We ran r²SCAN+SOC on the (001) surface of SrRhAs in P213 (6.5 Å film) and found that its density of states N(E) averaged over approximately E_F ± 0.2 eV is 0.593 states/eV per atom.
When LiAuP2 (010) in #12 (4.8 Å film) is calculated with HSE06, the valence band maximum below the vacuum level is 4.96 eV.